When K2BaSnTe4 (I-42m) is calculated with r2SCAN+rVV10, the formation energy is -1.16 eV/atom.
We ran DFT (r2SCAN) on Cd2UOsO8 (Cmmm) and found that its formation energy is -1.88 eV/atom.
We ran r2SCAN+rVV10 on BaSrCu2 (P-6m2) and found that its formation energy is -0.03 eV/atom.
When C7H5ONS (P21) is calculated with r2SCAN+rVV10, the formation energy is -0.10 eV/atom.
When Hg3RuO2F6 (P-3m1) is calculated with r2SCAN+rVV10, the formation energy is -1.45 eV/atom.
We ran r2SCAN+U on Mg2CrO2(BO3) (Pbam) and found that its formation energy is -2.84 eV/atom.
When GdFeSi (P4/nmm) is calculated with DFT (r2SCAN), the formation energy is -0.52 eV/atom.
We ran DFT (r2SCAN) on CrPt12Al3 (P4/mmm) and found that its formation energy is -0.62 eV/atom.
We ran DFT (r2SCAN) on Rh3IrSn4 (Pm) and found that its formation energy is -0.43 eV/atom.
When SrRhAl3 (P4/nmm) is calculated with DFT (r2SCAN), the formation energy is -0.59 eV/atom.
When C6H12N2O2S (P-1) is calculated with r2SCAN+rVV10, the formation energy is -0.34 eV/atom.
We ran DFT (r2SCAN) on Na3PaSn2S6 (C2/m) and found that its formation energy is -1.28 eV/atom.